| Crystal | Space group | Theory | ΔE_f [eV per atom] |
|---|---|---|---|
| monoclinic intermetallic La8PtGa2 | C2/m, monoclinic | r2SCAN meta-GGA | -0.49 |